Computed values

crystal & symmetry & method & result \\
\hline
TiInBa2Te5 & Cmc21 & r²SCAN+rVV10 & field gradient Vzz (In) 8.54 ×10²¹ V/m²; field gradient's asymmetry (In) 0.85; quadrupole coupling size (In) 159 MHz; highest NQR line (In) 24.9 MHz; field gradient Vzz (Ti) 6.33 ×10²¹ V/m²; field gradient's asymmetry (Ti) 0.11 \\
TlTiF4 & C2/c & r²SCAN+U & net moment 0.00 μB per atom \\
AlNaRb2O3 & C2/m & r²SCAN shifted to the HSE06 gap & refractive index at 589 nm (at 50° from c) 1.65; refractive index at 589 nm (along b) 1.65; refractive index at 589 nm (at 38° from a) 1.67 \\
Nb2Ac5O12 & C2/m & r2SCAN meta-GGA & electrons per atom (filled shells, Ac 6d) 1.0; band centre from the valence band top (filled shells, Ac 6d) -4.07 eV; electrons per atom (filled shells, Ac 5f) 0.4; band centre from the valence band top (filled shells, Ac 5f) -3.46 eV; electrons per atom (filled shells, Nb 4d) 2.7; band centre from the valence band top (filled shells, Nb 4d) -5.21 eV \\
Fe2Sr3O4Cl2 & I4/mmm & r²SCAN+U & nearest neighbours (Fe–O) 2.01 Å; nearest neighbours (Sr–O) 2.62 Å; nearest neighbours (Fe–Cl) 2.97 Å \\
C7H4NO4Rh & P21/c & r²SCAN+rVV10 & field gradient Vzz (N) 6.70 ×10²¹ V/m²; field gradient's asymmetry (N) 0.74; quadrupole coupling size (N) 3.31 MHz; highest NQR line (N) 3.10 MHz; field gradient Vzz (Rh) -4.56 ×10²¹ V/m²; field gradient's asymmetry (Rh) 0.88 \\
CoMn3 & P-1 & r2SCAN meta-GGA & mean Bader basin volume (Mn) 12.7 Å³; mean Bader basin volume (Co) 13.9 Å³ \\
CuPt4Fe3 & P4/mmm & r2SCAN meta-GGA & states at Fermi level with spin-orbit coupling 0.59 per eV per atom; cohesive energy with spin-orbit coupling 5.08 eV/atom \\